Calculated properties

ordered Cd0.5Zn0.5Se0.5Te0.25S0.25 (space group P3m1), SL with (m, n) = (2, 2) | Stillinger-Weber (force field) | atomic volume 25.8 Å³/atom